| Crystal | Symmetry | Method | Result |
|---|---|---|---|
| C42H24N4 | P-1 | r²SCAN+rVV10 | cell volume per atom 10 Å^3/atom |
| magnesium scandium selenide MgSc2Se3 | Immm | r²SCAN | imaginary part of the interband dielectric function at 3 eV 0.73; imaginary part of the interband dielectric function at 5 eV 7.1 |